DFT results

1. trigonal MgPb5Se2Te4 (space group No. 156): GAM average electron effective mass 0.25 mₑ
2. PbSrBiSbO6 (space group F-43m): PBEsol calculated min. direct gap 1.548 eV
3. monoclinic Mo4W5 (space group No. 12): r2SCAN DOS near EF (about ±0.2 eV) 0.481 states/eV per atom
4. monoclinic ScNaS2O8 (space group No. 12): PBEsol calculated min. direct gap 4.158 eV